DFT results

1. pristine TiN(100), reaction WF6 → WF5* + F* at a full inhibitor layer of acetylacetone (enol) (bound by Hacac → C5H7O2* + ½ H2; 3.4 per nm²), in-plane cell area 1.78 nm², pressure of the gas 10 Pa: transition-state theory on rev-vdW-DF2//r²SCAN+rVV10 (remark: not checked against measurements; each molecule is taken to wait as the bound ion; its electronic state is in doubt; the adsorbed precursor is ionized, so this holds only at about one per cell; with estimated vibrations) activation energy of the reaction from the adsorbed state, from the local Arrhenius slope at 400 °C 2.44 eV, log10 k_fwd (k_fwd in s⁻¹, adsorbed reactant) at 400 °C -7.4, log10 of the forward turnover frequency in s⁻¹ at 400 °C, neglecting the reverse reaction -12.2
2. a-Al2O3 slab with 7.2 surface OH per nm², reaction [C6H6N]* + WF6 → F* + [C6H6N]WF5 at a full inhibitor layer of aniline (bound by aniline + OH* → C6H6N* + H2O; 4.5 per nm²), in-plane cell area 1.11 nm², pressure of the gas 10 Pa: transition-state theory on rev-vdW-DF2//r²SCAN+rVV10 (remark: not checked against measurements; from a constrained structure, not a true saddle; one patch of a glass that a learned potential made; the slab has a lower form; the top may be a constrained point on the way into the layer; with estimated vibrations) activation energy of the reaction from the adsorbed state, from the local Arrhenius slope at 400 °C 1.90 eV, log10 k_fwd (k_fwd in s⁻¹, adsorbed reactant) at 400 °C -3.2, base-10 logarithm of the reactive sticking coefficient, 400 °C -17.8
3. a-HfO2 slab with 6.7 surface OH per nm², reaction [C6H6N]* + HfCp2Me2 → Me* + [C6H6N]Hf(C5H5)2Me (HfCp2Me2 = bis(cyclopentadienyl)dimethylhafnium) at a full inhibitor layer of aniline (bound by aniline + OH* → C6H6N* + H2O; 4.2 per nm²), in-plane cell area 1.19 nm², pressure of the gas 10 Pa: transition-state theory on rev-vdW-DF2//r²SCAN+rVV10 (remark: not checked against measurements; one patch of a glass that a learned potential made; with estimated vibrations) activation energy of the reaction from the adsorbed state, from the local Arrhenius slope at 250 °C 2.49 eV, log10 k_fwd (k_fwd in s⁻¹, adsorbed reactant) at 250 °C -12.7, log10 of the rate constant of the reverse reaction in s⁻¹ at 250 °C -10.2, Ea,des of the gaseous product at 250 °C (Arrhenius) 0.80 eV, log10 of the rate coefficient for desorption of the gaseous product in s⁻¹ at 250 °C 11.9, base-10 logarithm of the reactive sticking coefficient, 250 °C -26.0
4. AlN(0001) with three NH2 and one NH3 per four surface Al atoms, reaction N-H* + Ru(EtCp)2 → N-Ru(EtCp)* + EtCpH (Ru(EtCp)2 = bis(ethylcyclopentadienyl)ruthenium), in-plane cell area 1.00 nm², pressure of the gas 10 Pa: transition-state theory on r²SCAN+rVV10 (remark: this method missed its lab check on sticking probabilities; a lower path may exist; crowded by its periodic images; the polar slab has an unscreened field) activation energy of the reaction from the adsorbed state, from the local Arrhenius slope at 250 °C 3.41 eV, log10 of the frequency factor for reaction of the adsorbed molecule in s⁻¹ at 250 °C 12.9, log10 k_fwd (k_fwd in s⁻¹, adsorbed reactant) at 250 °C -20.0
5. bare W(110), reaction MoOCl4 → MoOCl3* + Cl* at a full inhibitor layer of aniline (bound by aniline → C6H6N* + ½ H2; 2.0 per nm²), 1.48 nm² cell, gas at 10 Pa: transition-state theory on r²SCAN+rVV10 (remark: not checked against measurements; with estimated vibrations) activation energy of the reaction from the adsorbed state, from the local Arrhenius slope at 400 °C 0.56 eV, log10 of the frequency factor for reaction of the adsorbed molecule in s⁻¹ at 400 °C 13.2, log10 k_fwd (k_fwd in s⁻¹, adsorbed reactant) at 400 °C 9.0, log10 of the rate constant of the reverse reaction in s⁻¹ at 400 °C 10.6, log10 of the forward turnover frequency in s⁻¹ at 400 °C, neglecting the reverse reaction 4.1
6. amorphous SiO2 with 4.1 OH per nm², reaction OH* + BuSH → SBu* + H2O (BuSH = butanethiol), 1.45 nm² cell, gas at 10 Pa: transition-state theory on r²SCAN+rVV10 (remark: this method missed its lab check on sticking probabilities; one patch of a glass that a learned potential made; the slab has a lower form) activation energy of the reaction from the adsorbed state, from the local Arrhenius slope at 250 °C 1.53 eV, log10 of the frequency factor for reaction of the adsorbed molecule in s⁻¹ at 250 °C 11.9, log10 k_fwd (k_fwd in s⁻¹, adsorbed reactant) at 250 °C -2.8, log10 of the rate constant of the reverse reaction in s⁻¹ at 250 °C 8.7, base-10 logarithm of the reactive sticking coefficient, 250 °C -12.4
7. Cu (111), bare, reaction RuO4 → RuO3* + O* at a full inhibitor layer of (dimethylamino)dimethyl(octyl)silane (bound by SiMe2(nOct)(NMe2) → SiC12H28N* + ½ H2; 1.3 per nm²), less one molecule per cell,, in-plane cell area 1.48 nm², pressure of the gas 10 Pa: transition-state theory on rev-vdW-DF2//r²SCAN+rVV10 (remark: not checked against measurements; its electronic state is in doubt; with estimated vibrations) activation energy of the reaction from the adsorbed state, from the local Arrhenius slope at 250 °C 0.81 eV, log10 k_fwd (k_fwd in s⁻¹, adsorbed reactant) at 250 °C 5.3, log10 of the rate constant of the reverse reaction in s⁻¹ at 250 °C 9.3, log10 of the forward turnover frequency in s⁻¹ at 250 °C, neglecting the reverse reaction 4.2
8. amorphous Si3N4 with 4.3 NH2 and 4.3 NH per 100 Å² of surface, reaction N-H* + Si3H8 → N-SiH2(SiH3)* + SiH4, in-plane cell area 1.16 nm², pressure of the gas 10 Pa: transition-state theory on HSE06-D3(BJ)//r²SCAN+rVV10 (remark: r2SCAN+rVV10 missed its lab check on sticking probabilities; its edge-sharing tetrahedra may be unusually reactive; one patch of a glass that a learned potential made; other bonds change too; the saddle may be that of another motion; the slab has a lower form) activation energy of the reaction from the adsorbed state, from the local Arrhenius slope at 250 °C 1.09 eV, log10 k_fwd (k_fwd in s⁻¹, adsorbed reactant) at 250 °C 2.1, log10 of the rate constant of the reverse reaction in s⁻¹ at 250 °C -3.3, base-10 logarithm of the reactive sticking coefficient, 250 °C -8.4
9. hydroxylated monoclinic ZrO2(-111) facet bearing 4.5 bridging OH groups per square nanometer, reaction O-H* + Hf(OtBu)4 → O-Hf(OtBu)3* + tBuOH (Hf(OtBu)4 = tetrakis(tert-butoxo)hafnium), in-plane cell area 1.33 nm², pressure of the gas 10 Pa: transition-state theory on HSE06-D3(BJ)//r²SCAN+rVV10 (remark: r2SCAN+rVV10 missed its lab check on sticking probabilities; includes a rearrangement of the surface) activation energy of the reaction from the adsorbed state, from the local Arrhenius slope at 250 °C 0.46 eV, log10 k_fwd (k_fwd in s⁻¹, adsorbed reactant) at 250 °C 9.1
10. Mo (110), bare, reaction MoO2Cl2 → MoOCl2* + O* at a full inhibitor layer of N,N-dimethylaniline (bound by PhNMe2 → C8H10N* + ½ H2; 2.0 per nm²), in-plane cell area 1.54 nm², pressure of the gas 10 Pa: transition-state theory on r²SCAN+rVV10 (remark: not checked against measurements; an unconfirmed saddle; with estimated vibrations) activation energy of the reaction from the adsorbed state, from the local Arrhenius slope at 400 °C 0.66 eV, log10 of the frequency factor for reaction of the adsorbed molecule in s⁻¹ at 400 °C 13.2, log10 k_fwd (k_fwd in s⁻¹, adsorbed reactant) at 400 °C 8.2, log10 of the rate constant of the reverse reaction in s⁻¹ at 400 °C 12.3, log10 of the forward turnover frequency in s⁻¹ at 400 °C, neglecting the reverse reaction 4.2
11. Co (0001), bare, reaction [C2H5O]* + HfCl4 → Cl* + [C2H5O]HfCl3 at a full inhibitor layer of ethanol (bound by EtOH → C2H5O* + ½ H2; 5.4 per nm²), in-plane cell area 1.47 nm², pressure of the gas 10 Pa: transition-state theory on optB88-vdW//r²SCAN+rVV10 (remark: not checked against measurements; a lower path may exist; from a constrained structure, not a true saddle; the top may be a constrained point on the way into the layer; with estimated vibrations) activation energy of the reaction from the adsorbed state, from the local Arrhenius slope at 250 °C 0.88 eV, log10 k_fwd (k_fwd in s⁻¹, adsorbed reactant) at 250 °C 4.8, log10 of the rate constant of the reverse reaction in s⁻¹ at 250 °C -0.9, base-10 logarithm of the reactive sticking coefficient, 250 °C -8.1
12. Ru (0001), bare, reaction Ru(tmm)(CO)3 → Ru(tmm)(CO)2* + CO* (Ru(tmm)(CO)3 = tricarbonyl(trimethylenemethane)ruthenium) at a full inhibitor layer of 1-hexyne (bound by BuCCH → C6H9* + ½ H2; 6.3 per nm²), in-plane cell area 1.57 nm², pressure of the gas 10 Pa: transition-state theory on r²SCAN+rVV10 (remark: not checked against measurements; from a constrained structure, not a true saddle; with estimated vibrations) activation energy of the reaction from the adsorbed state, from the local Arrhenius slope at 250 °C 7.92 eV, log10 of the frequency factor for reaction of the adsorbed molecule in s⁻¹ at 250 °C 12.5, log10 k_fwd (k_fwd in s⁻¹, adsorbed reactant) at 250 °C -63.9, base-10 logarithm of the reactive sticking coefficient, 250 °C -78.9
13. SiC (4H polytype, (0001) surface, one OH bound to each top Si), reaction O-H* + Ru(EtCp)2 → O-Ru(EtCp)* + EtCpH (Ru(EtCp)2 = bis(ethylcyclopentadienyl)ruthenium), in-plane cell area 0.98 nm², pressure of the gas 10 Pa: transition-state theory on optB88-vdW//r²SCAN+rVV10 (remark: r2SCAN+rVV10 missed its lab check on sticking probabilities; a higher saddle may lie on the way; crowded by its periodic images; on the hexagonally stacked one of this polytype's two terraces; the saddle covers only part of the step) activation energy of the reaction from the adsorbed state, from the local Arrhenius slope at 250 °C 2.66 eV, log10 k_fwd (k_fwd in s⁻¹, adsorbed reactant) at 250 °C -14.2, log10 of the rate constant of the reverse reaction in s⁻¹ at 250 °C 11.0, base-10 logarithm of the reactive sticking coefficient, 250 °C -22.9
14. amorphous MoO3 with 4.1 OH per nm² (a model of molybdenum's native oxide), reaction O-H* + MoCl5 → O-MoCl4* + HCl at a full inhibitor layer of aniline (bound by aniline + OH* → C6H6N* + H2O; 2.7 per nm²), less one molecule per cell,, 1.46 nm² cell, gas at 10 Pa: transition-state theory on optB88-vdW//r²SCAN+rVV10 (remark: not checked against measurements; from a constrained structure, not a true saddle; one patch of a glass that a learned potential made; the constraint may raise the top; with estimated vibrations) activation energy of the reaction from the adsorbed state, from the local Arrhenius slope at 400 °C 1.07 eV, log10 k_fwd (k_fwd in s⁻¹, adsorbed reactant) at 400 °C 5.2, log10 of the rate constant of the reverse reaction in s⁻¹ at 400 °C 10.5, base-10 logarithm of the reactive sticking coefficient, 400 °C 0.0
15. a-TiO2 slab with 4.1 surface OH per nm², reaction C6H6N* + H2O → aniline + OH* at a full inhibitor layer of aniline (bound by aniline + OH* → C6H6N* + H2O; 2.7 per nm²), in-plane cell area 1.46 nm², pressure of the gas 10 Pa: transition-state theory on optB88-vdW//r²SCAN+rVV10 (remark: r2SCAN+rVV10 missed its lab check on layers' densities and losses; a lower path may exist; one patch of a glass that a learned potential made) activation energy of the reaction from the adsorbed state, from the local Arrhenius slope at 250 °C 0.42 eV, log10 k_fwd (k_fwd in s⁻¹, adsorbed reactant) at 250 °C 8.5, log10 of the rate constant of the reverse reaction in s⁻¹ at 250 °C 5.3, base-10 logarithm of the reactive sticking coefficient, 250 °C -2.1